Relaxed structures from a DFT study of Cd on Al's site at the threading mixed (a+c) dislocation in AlN (P63mc)

They can include metastable forms and reference structures, such as a clean host or a free molecule. Learned potentials proposed many of the starting structures, and made any amorphous part.

The defect in the dipole's cell (Al335CdN336, charge -1), relaxed in r2SCAN:
672
Lattice="18.421 -18.8895 1.8583 18.7425 18.8895 -2.6399 0 0 9.9566" pbc="T T T"
N 22.899 11.664 -1.553
N 16.695 11.753 -1.478
N 19.834 11.968 -1.525
Al 27.491 7.235 -1.411
N 15.282 14.521 -1.376
Al 25.962 9.859 -1.272
N 21.573 14.426 -1.287
N 18.43 14.484 -1.253
Al 24.437 7.207 -1.092
Al 13.473 9.949 -1.147
Al 26.07 4.578 -1.047
Al 15.108 7.203 -1.007
Al 16.615 9.91 -0.958
Al 22.904 9.86 -1.022
Al 24.461 12.523 -1.029
N 20.374 17.118 -0.985
N 17.281 17.186 -0.978
Al 18.226 7.193 -0.9
Al 21.392 7.181 -0.927
Cd 19.774 9.893 -0.893
Al 15.134 12.664 -0.944
Al 27.89 2.031 -0.767
Al 16.827 4.492 -0.797
Al 19.957 4.514 -0.775
Al 23.045 4.5 -0.844
Al 18.295 12.649 -0.81
Al 21.408 12.611 -0.839
Al 34.482 0.985 -0.652
Al 31.398 1.252 -0.679
Al 24.85 1.844 -0.67
Al 18.683 1.813 -0.576
Al 21.769 1.814 -0.599
Al 20.058 15.296 -0.592
Al 16.929 15.365 -0.609
Al 29.573 -0.487 -0.518
Al 23.592 -0.881 -0.373
Al 26.663 -0.803 -0.377
N 31.875 4.677 -0.301
Al 18.888 18.018 -0.283
Al 25.459 -3.563 -0.096
Al 9.438 0.452 -0.074
Al 33.414 3.705 -0.094
N 30.377 -4.279 -0.014
N 7.092 4.415 -0.014
Al 28.646 -3.456 0.125
Al 6.547 0.775 0.05
Al 3.487 0.864 0.057
Al 27.19 -6.241 0.197
Al 13.183 -3.686 0.239
N 28.987 4.639 0.331
N 8.833 7.103 0.308
Al 5.428 3.535 0.387
N 10.371 4.271 0.482
N 27.445 7.249 0.47
N 10.4 9.923 0.467
Al 30.354 -6.121 0.554
N 8.725 -4.664 0.632
Al 8.618 3.433 0.601
N 25.91 9.884 0.614
Al 11.774 -6.376 0.712
Al 30.556 3.868 0.733
Al 7.196 6.208 0.704
N 11.96 7.119 0.658
N 7.183 -7.272 0.787
N 26.056 4.556 0.834
N 24.419 7.209 0.798
N 13.506 9.953 0.772
N 32.624 -1.575 0.898
Al 29.02 6.399 0.888
N 15.12 7.192 0.909
N 22.853 9.887 0.882
N 24.416 12.565 0.859
Al 10.269 -9.021 0.977
Al 10.279 -3.88 1.004
N 13.677 4.408 0.966
N 23.049 4.496 1.048
Al 10.363 6.126 1.047
N 18.26 7.206 1.014
N 21.369 7.199 0.979
Al 27.476 9.006 1.042
N 16.652 9.927 0.961
N 15.147 12.682 0.966
Al 32.22 -3.401 1.095
N 27.938 1.954 1.116
N 16.853 4.481 1.11
N 19.976 4.497 1.125
N 18.281 12.642 1.099
N 21.372 12.613 1.066
Al 8.749 -6.414 1.201
N 5.825 -4.569 1.159
N 31.417 1.396 1.218
N 24.876 1.817 1.229
Al 11.934 8.976 1.203
N 34.487 1.049 1.254
N 12.503 1.607 1.331
N 15.607 1.752 1.317
N 18.705 1.792 1.327
N 21.794 1.794 1.302
Al 25.981 6.347 1.305
N 19.773 9.916 1.292
N 20.011 15.334 1.311
N 16.894 15.378 1.294
N 29.55 -0.527 1.354
Al 27.623 3.746 1.391
Al 13.557 6.259 1.419
Al 24.408 8.986 1.361
Al 13.518 11.789 1.363
N 7.793 -1.967 1.495
N 20.529 -0.914 1.54
N 23.611 -0.904 1.527
N 26.671 -0.838 1.516
Al 12.165 3.436 1.545
Al 22.929 6.303 1.533
Al 15.071 9.025 1.456
Al 22.901 11.653 1.523
N 4.724 -1.821 1.598
N 11.318 -1.335 1.633
N 14.354 -1.003 1.639
N 17.443 -0.926 1.574
Al 34.248 -0.784 1.599
Al 24.618 3.63 1.641
Al 16.712 6.31 1.59
Al 19.837 6.316 1.618
Al 18.206 9.01 1.62
Al 21.337 8.989 1.587
Al 16.695 11.729 1.579
N 18.845 18.059 1.615
N 22.32 -14.387 1.711
N 19.205 -14.338 1.726
Al 7.384 -3.751 1.725
N 22.35 -3.621 1.745
Al 31.311 -0.506 1.748
Al 15.323 3.576 1.72
Al 19.824 11.712 1.686
Al 15.258 14.461 1.686
N 19.25 -3.618 1.763
N 25.481 -3.592 1.812
N 9.414 0.486 1.789
Al 18.454 3.612 1.775
Al 21.55 3.61 1.75
N 33.388 3.79 1.776
Al 18.432 14.406 1.808
Al 21.537 14.365 1.786
Al 18.83 -17.982 1.939
N 16.152 -14.269 1.884
N 20.933 -11.686 1.876
N 24.079 -11.734 1.935
N 22.551 -9.018 1.942
N 20.944 -6.318 1.885
N 24.068 -6.319 1.926
N 16.18 -3.639 1.87
N 6.557 0.821 1.941
Al 23.377 0.917 1.943
Al 26.477 0.996 1.883
Al 29.573 1.383 1.913
N 17.838 -11.644 1.975
N 19.434 -8.991 1.965
N 17.849 -6.31 1.969
Al 4.398 -3.631 1.975
N 28.664 -3.468 2.022
Al 14.13 0.828 2.014
N 3.505 0.902 1.956
Al 17.201 0.894 1.995
Al 20.286 0.904 1.979
Al 33.03 2.01 2.028
N 16.348 -8.98 2.136
N 25.693 -9.023 2.065
N 27.216 -6.256 2.108
N 13.158 -3.762 2.106
Al 17.271 17.127 2.097
Al 20.352 17.074 2.091
Al 20.729 -15.299 2.212
N 14.773 -11.608 2.25
N 14.785 -6.343 2.19
Al 19.023 -1.805 2.216
Al 22.108 -1.801 2.193
Al 25.2 -1.761 2.207
Al 28.294 -1.626 2.208
Al 11.174 0.521 2.177
Al 17.661 -15.26 2.293
Al 15.95 -1.828 2.288
Al 9.482 -1.483 2.33
Al 6.339 -1.016 2.275
Al 3.231 -0.923 2.327
N 5.449 3.573 2.295
Al 22.474 -12.618 2.427
Al 20.821 -4.507 2.387
Al 23.941 -4.496 2.412
Al 12.899 -1.972 2.398
Al 19.375 -12.582 2.453
Al 20.986 -9.902 2.518
N 13.275 -8.975 2.452
Al 19.41 -7.199 2.532
Al 22.511 -7.21 2.504
N 30.401 -6.126 2.477
Al 17.746 -4.507 2.461
N 8.629 3.437 2.491
N 30.421 3.71 2.504
Al 16.321 -12.537 2.643
Al 17.905 -9.879 2.624
Al 24.107 -9.929 2.563
Al 25.651 -7.192 2.611
N 11.724 -6.346 2.591
Al 27.119 -4.408 2.561
Al 8.189 1.594 2.647
N 7.222 6.226 2.614
N 11.732 -11.599 2.67
Al 16.35 -7.204 2.699
Al 14.723 -4.554 2.659
Al 5.105 1.742 2.653
Al 2.02 1.802 2.655
Al 27.245 -9.943 2.758
N 10.152 -3.664 2.774
Al 31.961 4.611 2.812
N 28.964 6.361 2.769
Al 14.845 -9.857 2.884
N 10.215 -8.997 2.859
Al 28.8 -7.114 2.871
N 27.435 8.979 2.924
Al 13.299 -12.485 3.041
Al 13.302 -7.211 3.015
N 32.162 -3.423 2.973
Al 7.097 4.375 3.048
N 10.415 6.125 2.969
N 8.696 -6.361 3.081
Al 11.708 -4.559 3.108
Al 30.429 -4.295 3.077
N 11.962 8.962 3.119
N 25.935 6.31 3.192
N 24.385 8.965 3.25
Al 11.794 -9.856 3.269
N 27.527 3.671 3.257
N 13.579 6.24 3.331
N 13.537 11.797 3.28
N 12.141 3.446 3.436
Al 29.093 4.618 3.448
N 22.899 6.268 3.427
Al 8.807 7.09 3.369
N 15.076 9.018 3.366
N 22.896 11.662 3.413
Al 10.266 -7.25 3.452
N 34.214 -0.753 3.489
N 24.558 3.584 3.532
N 16.699 6.286 3.494
N 19.814 6.283 3.516
N 18.183 8.992 3.523
N 21.343 8.964 3.485
Al 10.377 9.916 3.529
N 16.697 11.752 3.487
N 7.286 -3.664 3.592
N 31.293 -0.52 3.617
N 15.296 3.551 3.625
N 21.505 3.572 3.649
Al 10.422 4.299 3.569
Al 27.488 7.235 3.569
N 19.827 11.736 3.582
N 15.289 14.515 3.602
N 18.418 3.579 3.678
Al 11.948 7.128 3.718
Al 25.942 9.855 3.703
N 18.454 14.442 3.711
N 21.553 14.395 3.68
N 18.844 -17.938 3.841
Al 8.837 -4.627 3.75
N 23.33 0.874 3.844
N 26.431 0.949 3.785
N 29.531 1.326 3.802
Al 13.493 9.946 3.829
Al 7.218 -7.257 3.885
N 4.329 -3.589 3.866
N 14.102 0.792 3.908
N 17.165 0.857 3.894
N 20.243 0.866 3.88
N 33.02 2.056 3.908
Al 26.068 4.58 3.932
Al 24.432 7.209 3.892
Al 32.628 -1.65 3.967
Al 13.657 4.452 4.027
Al 15.112 7.205 3.978
Al 16.637 9.928 4.033
Al 19.782 9.898 4.045
Al 22.888 9.876 3.973
Al 24.458 12.521 3.95
Al 15.137 12.661 4.036
N 20.377 17.106 3.994
N 17.289 17.168 3.999
N 20.745 -15.267 4.114
N 18.982 -1.84 4.115
N 22.07 -1.836 4.094
N 25.168 -1.802 4.108
N 28.256 -1.685 4.103
N 11.155 0.551 4.053
Al 23.039 4.516 4.131
Al 18.254 7.197 4.088
Al 21.37 7.184 4.058
Al 21.412 12.583 4.145
N 17.666 -15.221 4.188
N 15.91 -1.868 4.184
N 9.425 -1.379 4.232
N 6.283 -0.962 4.178
N 3.179 -0.875 4.229
Al 27.889 2.032 4.211
Al 16.833 4.51 4.178
Al 19.958 4.518 4.205
Al 18.286 12.618 4.173
N 19.374 -12.559 4.349
N 22.486 -12.593 4.33
Al 5.83 -4.598 4.257
N 20.792 -4.53 4.287
N 23.925 -4.519 4.319
N 12.88 -2.027 4.277
Al 34.481 0.987 4.327
Al 31.398 1.252 4.3
Al 24.848 1.849 4.307
N 20.981 -9.894 4.417
N 19.386 -7.208 4.428
N 22.502 -7.217 4.408
N 17.705 -4.536 4.354
Al 12.505 1.674 4.401
Al 15.592 1.788 4.391
Al 18.684 1.817 4.402
Al 21.771 1.818 4.379
Al 16.945 15.343 4.365
Al 20.059 15.285 4.391
N 16.305 -12.51 4.529
N 17.884 -9.871 4.516
N 24.116 -9.923 4.47
N 25.659 -7.205 4.524
N 14.663 -4.589 4.543
N 27.116 -4.442 4.477
Al 29.573 -0.486 4.461
N 8.139 1.657 4.539
Al 17.361 -17.033 4.568
N 16.309 -7.216 4.587
Al 7.737 -2.045 4.593
Al 20.509 -0.891 4.617
Al 23.592 -0.879 4.606
Al 26.663 -0.802 4.601
N 1.977 1.846 4.554
N 5.064 1.79 4.553
N 27.27 -9.954 4.674
Al 4.689 -1.866 4.676
Al 11.288 -1.215 4.727
Al 14.341 -0.957 4.714
Al 17.427 -0.897 4.652
N 31.875 4.679 4.677
Al 18.891 18.011 4.695
Al 19.243 -14.371 4.809
Al 22.342 -14.417 4.785
N 14.808 -9.861 4.769
N 28.828 -7.134 4.79
Al 19.237 -3.598 4.841
Al 22.331 -3.6 4.819
N 13.257 -12.499 4.919
N 13.247 -7.238 4.899
Al 25.459 -3.563 4.883
Al 9.439 0.452 4.904
Al 33.414 3.706 4.884
Al 16.212 -14.308 4.977
Al 20.948 -11.699 4.954
Al 24.075 -11.747 5.004
Al 19.446 -8.989 5.047
Al 22.547 -9.015 5.017
Al 20.937 -6.304 4.963
Al 24.052 -6.303 4.999
N 11.627 -4.638 4.976
N 30.379 -4.282 4.966
Al 16.179 -3.61 4.956
Al 6.547 0.776 5.029
Al 3.487 0.866 5.035
N 7.092 4.415 4.964
Al 17.873 -11.658 5.062
N 11.749 -9.879 5.15
Al 25.676 -9.024 5.133
Al 17.854 -6.296 5.052
Al 28.647 -3.457 5.104
Al 16.375 -8.978 5.225
Al 27.192 -6.241 5.176
Al 13.183 -3.685 5.217
Al 14.828 -11.629 5.344
N 10.212 -7.28 5.332
Al 14.805 -6.322 5.285
N 28.986 4.639 5.309
N 8.833 7.103 5.287
Al 5.428 3.536 5.366
N 27.445 7.247 5.449
N 10.399 9.923 5.444
Al 13.317 -8.987 5.547
Al 30.356 -6.124 5.533
N 10.371 4.271 5.46
N 8.721 -4.667 5.611
Al 8.618 3.433 5.58
N 11.961 7.117 5.636
N 25.912 9.881 5.587
Al 11.772 -6.377 5.691
Al 30.556 3.869 5.71
Al 7.195 6.208 5.683
N 13.505 9.951 5.744
Al 11.789 -11.626 5.769
N 7.177 -7.275 5.766
N 26.057 4.555 5.812
N 24.417 7.207 5.78
N 22.878 9.898 5.849
N 24.421 12.564 5.838
N 32.626 -1.578 5.875
N 13.677 4.406 5.944
Al 29.021 6.398 5.867
N 15.123 7.191 5.892
N 21.367 7.164 5.935
N 16.631 9.941 5.923
N 15.143 12.682 5.946
Al 10.261 -9.022 5.956
Al 10.276 -3.884 5.982
N 23.051 4.493 6.022
Al 10.363 6.125 6.025
N 18.268 7.173 5.974
Al 27.479 9.006 6.017
N 19.775 9.904 5.972
N 21.396 12.613 6.023
N 5.82 -4.573 6.138
Al 32.228 -3.403 6.074
N 27.939 1.953 6.094
N 16.851 4.478 6.084
N 19.975 4.49 6.106
N 18.258 12.641 6.057
Al 8.745 -6.418 6.181
N 34.49 1.041 6.233
N 31.419 1.392 6.197
N 24.876 1.816 6.206
Al 11.932 8.976 6.18
N 29.551 -0.528 6.332
N 12.503 1.606 6.31
N 15.607 1.75 6.294
N 18.704 1.789 6.304
N 21.795 1.792 6.279
Al 25.982 6.345 6.285
Al 24.417 8.986 6.349
Al 13.515 11.787 6.341
N 20.011 15.323 6.293
N 16.899 15.371 6.268
Al 27.624 3.745 6.371
Al 13.558 6.258 6.399
Al 15.067 9.027 6.443
N 17.319 -16.991 6.466
N 7.792 -1.969 6.473
N 20.529 -0.915 6.518
N 23.611 -0.905 6.505
N 26.671 -0.839 6.494
Al 12.165 3.436 6.524
Al 22.927 6.297 6.521
Al 18.194 8.997 6.525
Al 21.352 8.973 6.49
Al 22.909 11.653 6.511
N 4.72 -1.83 6.576
N 11.319 -1.335 6.611
N 14.354 -1.003 6.617
N 17.443 -0.927 6.553
Al 34.253 -0.795 6.575
Al 24.618 3.628 6.619
Al 16.716 6.305 6.58
Al 19.84 6.307 6.608
Al 16.688 11.73 6.568
Al 19.826 11.716 6.597
N 18.846 18.055 6.592
N 22.32 -14.387 6.69
N 19.205 -14.337 6.705
Al 7.379 -3.752 6.703
N 19.25 -3.618 6.741
N 22.35 -3.621 6.723
Al 31.313 -0.508 6.725
Al 15.323 3.574 6.698
Al 21.552 3.607 6.729
Al 15.259 14.462 6.663
N 16.18 -3.639 6.849
N 25.481 -3.592 6.79
N 9.413 0.485 6.767
Al 18.452 3.608 6.753
N 33.39 3.786 6.754
Al 18.432 14.394 6.802
Al 21.538 14.356 6.775
Al 18.83 -17.979 6.917
N 16.153 -14.268 6.862
N 20.933 -11.685 6.854
N 24.079 -11.734 6.914
N 19.434 -8.991 6.943
N 22.551 -9.018 6.921
N 17.849 -6.31 6.947
N 20.944 -6.318 6.863
N 24.068 -6.319 6.905
Al 4.386 -3.644 6.949
N 6.556 0.818 6.919
N 3.506 0.898 6.934
Al 23.378 0.916 6.922
Al 26.478 0.996 6.861
Al 29.575 1.383 6.892
N 17.838 -11.644 6.954
N 25.692 -9.023 7.043
N 28.664 -3.468 7.001
Al 14.13 0.827 6.992
Al 17.201 0.893 6.973
Al 20.286 0.903 6.957
Al 33.033 2.005 7.005
N 16.349 -8.98 7.114
N 27.216 -6.256 7.086
N 13.159 -3.762 7.084
Al 17.273 17.122 7.075
Al 20.353 17.07 7.07
Al 20.729 -15.298 7.19
N 14.773 -11.608 7.228
N 14.785 -6.343 7.168
Al 19.023 -1.805 7.194
Al 22.108 -1.801 7.171
Al 25.2 -1.762 7.185
Al 28.294 -1.626 7.186
Al 11.173 0.52 7.156
Al 17.661 -15.259 7.271
Al 15.95 -1.828 7.266
Al 9.482 -1.486 7.309
Al 6.337 -1.02 7.253
Al 3.232 -0.927 7.306
N 5.449 3.572 7.273
Al 19.375 -12.582 7.431
Al 22.474 -12.618 7.406
N 13.276 -8.975 7.43
Al 17.746 -4.508 7.439
Al 20.821 -4.507 7.365
Al 23.941 -4.495 7.39
Al 12.899 -1.972 7.376
Al 20.986 -9.902 7.496
Al 24.106 -9.928 7.541
Al 19.411 -7.199 7.51
Al 22.511 -7.21 7.482
N 30.399 -6.127 7.455
Al 27.119 -4.408 7.539
N 8.629 3.436 7.469
N 30.421 3.708 7.48
Al 16.321 -12.536 7.622
N 11.732 -11.599 7.648
Al 17.905 -9.879 7.602
Al 25.65 -7.192 7.589
N 11.724 -6.345 7.569
Al 14.724 -4.554 7.637
Al 8.188 1.592 7.625
Al 5.105 1.74 7.631
Al 2.021 1.8 7.633
N 7.221 6.226 7.592
Al 27.244 -9.943 7.736
Al 16.35 -7.204 7.677
N 28.967 6.359 7.747
N 10.217 -8.997 7.836
Al 28.799 -7.114 7.849
N 10.152 -3.664 7.751
Al 31.962 4.608 7.79
Al 14.846 -9.856 7.862
N 10.412 6.124 7.947
N 27.448 8.98 7.9
Al 13.3 -12.484 8.019
Al 13.302 -7.211 7.993
N 32.162 -3.423 7.95
Al 7.096 4.375 8.026
N 8.698 -6.362 8.059
Al 11.709 -4.558 8.085
Al 30.429 -4.294 8.053
N 11.95 8.962 8.095
Al 11.795 -9.856 8.246
N 27.53 3.669 8.235
N 25.942 6.306 8.17
N 24.427 8.966 8.232
N 13.572 6.236 8.308
Al 8.806 7.09 8.347
N 21.52 8.856 8.321
N 15.033 9.019 8.348
N 13.531 11.799 8.258
Al 10.268 -7.25 8.43
N 12.139 3.444 8.415
Al 29.095 4.617 8.426
N 22.916 6.236 8.413
N 17.986 8.877 8.362
N 34.216 -0.757 8.465
N 24.563 3.575 8.511
Al 10.422 4.298 8.547
N 16.68 6.246 8.482
N 19.813 6.283 8.511
Al 10.371 9.916 8.506
N 7.286 -3.664 8.569
N 31.293 -0.521 8.596
N 15.29 3.537 8.605
N 21.505 3.565 8.629
Al 8.837 -4.626 8.727
N 18.417 3.572 8.657
Al 11.945 7.129 8.695
N 18.846 -17.943 8.818
N 4.325 -3.593 8.84
N 23.33 0.872 8.823
N 26.433 0.946 8.764
N 29.532 1.325 8.78
Al 7.221 -7.26 8.862
Al 32.629 -1.65 8.946
N 14.099 0.787 8.887
N 17.163 0.854 8.873
N 20.242 0.863 8.858
N 33.021 2.054 8.885
N 11.154 0.55 9.031
Al 13.656 4.45 9.005
N 20.745 -15.269 9.093
N 18.982 -1.841 9.093
N 22.07 -1.838 9.072
N 25.168 -1.802 9.087
N 28.256 -1.686 9.082
N 17.667 -15.224 9.166
Al 5.83 -4.597 9.234
N 15.909 -1.869 9.163
N 9.425 -1.38 9.21
N 6.282 -0.964 9.155
N 3.179 -0.877 9.206
N 19.374 -12.56 9.328
N 22.486 -12.594 9.308
N 17.705 -4.537 9.333
N 20.792 -4.531 9.265
N 23.925 -4.519 9.297
N 12.88 -2.028 9.255
N 20.981 -9.894 9.396
N 24.115 -9.923 9.448
N 19.386 -7.208 9.407
N 22.502 -7.218 9.386
Al 12.504 1.673 9.379
Al 15.589 1.781 9.37
Al 17.362 -17.037 9.546
N 16.306 -12.511 9.508
N 17.885 -9.871 9.494
N 25.658 -7.205 9.502
N 14.664 -4.59 9.521
N 27.115 -4.442 9.455
N 8.138 1.656 9.517
N 1.977 1.845 9.532
N 5.064 1.789 9.531
N 16.309 -7.217 9.566
Al 7.737 -2.045 9.571
Al 17.427 -0.899 9.63
Al 20.509 -0.893 9.595
N 27.266 -9.954 9.652
N 14.81 -9.862 9.748
Al 4.688 -1.869 9.652
Al 11.287 -1.216 9.705
Al 14.339 -0.96 9.693
Al 19.243 -14.373 9.787
Al 22.342 -14.418 9.764
N 28.826 -7.133 9.768
Al 19.237 -3.599 9.82
Al 22.331 -3.6 9.797
N 13.258 -12.501 9.897
Al 20.948 -11.699 9.933
N 13.248 -7.238 9.877
Al 20.937 -6.304 9.941
Al 16.179 -3.611 9.934
Al 16.212 -14.31 9.955
Al 17.874 -11.659 10.04
Al 24.075 -11.747 9.982
Al 19.446 -8.989 10.025
Al 22.546 -9.016 9.995
Al 17.855 -6.296 10.031
Al 24.052 -6.304 9.978
N 11.628 -4.637 9.954
N 11.754 -9.879 10.127
Al 25.674 -9.023 10.111
Al 16.376 -8.978 10.203
Al 14.828 -11.63 10.322
N 10.215 -7.279 10.31
Al 14.806 -6.323 10.263
Al 13.32 -8.987 10.525
Al 11.791 -11.626 10.747
N 17.32 -16.993 11.443
